DFT results

Formula	Space group	Theory	Result
Cu2Hf4S	C2/m	r²SCAN	Hf 5d PDOS at E_F (states/eV/Hf atom) 0.86; Cu 3d PDOS at E_F (states/eV/Cu atom) 0.18; S 3p PDOS at E_F (states/eV/S atom) 0.063
ZnCa4	P-421c	r²SCAN	L* 88; a* coordinate in CIELAB color space 1; color parameter b* 6; C* value in CIELAB color space 6
CuPd4Co	P4/mmm	r²SCAN	Fermi-level density of states 0.76 per eV per atom
KPO2NH	R-3	HSE	calculated electronic band gap 7.14 eV
Pt3Rh3Ti2	Pmmm	r²SCAN	calculated energy gap including spin-orbit interaction 0.00 eV
Os2Ce2Si2C	C2/m	r²SCAN	Ce magnetic moment 0.84 μB
CrMgP2O7	P21/c	r2SCAN+U	magnetization M 0.00 μ_B/atom
C7H12ClCuN5O6	P-1	r2SCAN+rVV10 shifted to the HSE06 gap	long-wavelength limit of the optical refractive index n_∞ 1.76; high-frequency dielectric constant 3.11; refractive index at 589 nm 1.82; static electronic birefringence 0.312; refractive-index anisotropy at 589 nm 0.369; Abbe's number 16
TlInO2	R-3m	r2SCAN shifted to the HSE06 gap	long-wavelength limit of the optical refractive index n_∞ 2.61; high-frequency dielectric constant 6.84; refractive index at 589 nm 3.00; static electronic birefringence 0.023; refractive-index anisotropy at 589 nm 0.222; direct absorption onset at α = 1 μm⁻¹ 2.09 eV
TmTlLi2Cl6	R-3	r2SCAN+rVV10	effective mass of conduction electrons within the a–b plane 1.2 m0; m_e*[001] 0.84 m0
NaRbCsAs	P63mc	r2SCAN+rVV10	average volume per atom 37.1 A^3/atom
InTlMg2	R-3m	r²SCAN	avg. Bader charge (Mg) 1.40 e; avg. Bader charge (Tl) -1.38 e; avg. Bader charge (In) -1.43 e
CsSmS2	R-3m	r2SCAN+rVV10	energy offset between the first and second valence bands 0.00 eV
Cu4SiP10	R3m	r²SCAN	minimum P–P interatomic distance 2.16 Å; NN Cu–P separation 2.18 Å; NN Si–P separation 2.50 Å
CeZnN2	R-3m	r²SCAN	hull distance 62 meV per atom; cohesive energy 4.69 eV atom⁻¹; crystal density 5.71 g/cc
RaLiP	Pnma	r2SCAN+rVV10	density-of-states mass of conduction electrons 0.77 m0; N_c at room temperature 1.7e+19 per cm³; energy of the next conduction band above the lowest one 0.00 eV; effective hole mass 0.82 m0; m_h* (DOS) 2.4 m0; valence-band effective DOS at room temperature 9.3e+19 per cm³